DFT results

Compound	Symmetry	experimental value	Theory	Remark	ΔEf [eV/atom]
Al4GaSb5	I-4	-	PET-MAD-S 1.6 (machine-learned potential)	-	-0.25
NiRhCu3	Imm2	-	r2SCAN	-	0.05
TaCo	P4/nmm	-	r2SCAN+rVV10	doubtful: it includes the strain energy of another functional's geometry	-0.08
InAlO3	Pm-3m	-	HSE06	doubtful: it includes the strain energy of another functional's geometry	-1.91
MnPt2Co3	C2/m	-	r2SCAN+rVV10	-	-0.17
InGa3P2As2	Cm	-	PBEsol	-	-0.31
SnGe2SeTe2	Cm	-	PBEsol	-	-0.20
AlTa4W5	P4/mmm	-	r2SCAN	-	-0.04
SrIr4P3	P4/mmm	-	PBEsol	-	-0.69
MnRh5Au2	I4/mmm	-	HSE06	not the ground state; doubtful: it includes the strain energy of another functional's geometry	-0.01
Sr3PbTi2O9	P-3m1	-	r2SCAN	-	-2.93
half-Heusler ZrPdPb	F-43m	-	RPA@r2SCAN	-	-0.62
BaGeBr6	Fm-3m	-	r2SCAN	-	-1.20
Ba2ZrHfO6	P4/mmm	-	PBEsol	-	-3.47
BaZnIn6	P4/mmm	-	r2SCAN	-	-0.32
TiW3S4Se4	P3m1	-	optB88-vdW	doubtful: it includes the strain energy of another functional's geometry	-0.85
FeAlSi2	Cmcm	-	r2SCAN-L	doubtful: it includes the strain energy of another functional's geometry	-0.17
Sb2O3	P21/c	Sb4O6 (cubic, Fd-3m): formation enthalpy = -1440 kJ/mol, or -1.492 eV/atom (single crystal, 298 K)	r2SCAN+rVV10	doubtful: it includes the strain energy of another functional's geometry	-1.48
Pb2MgGeS4	Pmm2	-	SevenNet-0 (machine-learned potential)	-	-0.63
Cs2TaOBr5	I4mm	-	HSE06	-	-1.80
Ti4SiC5	R3m	-	rev-vdW-DF2	-	0.13
W5TiN6	P3m1	-	SCAN	doubtful: it includes the strain energy of another functional's geometry	-0.30
LuCu6O8	Fm-3m	-	r2SCAN	-	-1.23
CsAgS3	C2/c	-	HSE06	-	-0.50
Sc3GaSb4Se4Te8	Pm	-	HSE06+D3(BJ)	doubtful: it includes the strain energy of another functional's geometry	-0.68
UNi5Si3	P4/mmm	-	PBEsol	-	-0.52
AlB4Sb3P2	Fmm2	-	rev-vdW-DF2	-	0.56
Ag2ZnGeS2Se2	Fmm2	-	LDA	doubtful: it includes the strain energy of another functional's geometry	-0.29
UCr2	Fd-3m	-	PET-OMat-S (machine-learned potential)	-	0.23
V3Cr5	P4/mmm	-	rMS-RPBEl	doubtful: it includes the strain energy of another functional's geometry	-0.01
PtZrMoSe6	P3m1	-	rVV10	-	-0.62
WMoO6	R3m	-	vdW-DF-C09	doubtful: it includes the strain energy of another functional's geometry	-2.25